First-principles data

| Crystal | Symmetry | Theory | Clamped-ion dielectric permittivity ε(∞) | Minimum optical phonon frequency at q = 0 [cm-1] | Highest zone-centre vibrational frequency including the LO shift [cm-1] | Average frequency ω_avg of the polar lattice vibrations [cm-1] |
|---|---|---|---|---|---|---|
| Li₂MgSb₂Sr | P3̄m1 | r²SCAN | 10.11 | 81 | 388 | 132 |